First-principles data

PBE+D3(BJ) run on GaSbTe3 in R3m finished: lattice constant a = 4.115 Å, lattice constant c = 29.02 Å
PET-MAD-S 1.6 (machine-learned potential) run on La3Ag3AuSn4 in Cm finished: formation energy = -0.68 eV per atom
r2SCAN run on ScNbInC in P6_3mc, Nb_In⁰, 32-atom supercell, referenced to the pure elements finished: formation energy = 2.05 eV
PBE run on NbW2 in Fmmm, (010) surface, 6.8 Å film finished: work function = 4.77 eV
PBEsol run on Ga4Al3PAs6 in R3m, Ge_Ga (site 1 of 4), 8.33% Ge substitution (remark: doubtful) finished: net spin moment of the cell = 0.250 μB, largest spin moment on one atom = 0.037 μB
r2SCAN run on Zn4S3Se(11-20) surface in P3m1, 3.8-Å-thick slab finished: electron affinity = 2.93 eV
LDA run on HfTiW2O8 in P1 (remark: doubtful: it includes the strain energy of another functional's geometry) finished: formation energy = -2.83 eV per atom
SevenNet-l3i5 (machine-learned potential) run on CdHg2Se3 in P3m1, neutral Hg-on-Se antisite (next to 4 Hg), 24-atom cell, from the pure elements finished: formation energy = 1.10 eV